Calculated properties

trigonal Tl2WO6 (space group P321) | r2SCAN+U | cell volume per atom 13.3 Å³/atom
monoclinic LiMgCdGaO4 (space group P2/m) | r²SCAN | magnetic moment 0.00 μ_B/atom
monoclinic K2TlIn3O6 (space group C2/m) | HSE | computed band gap 2.90 eV
α-LiUO2(AsO4) | r2SCAN+rVV10 | shear modulus μ 23 GPa | Young's modulus 58 GPa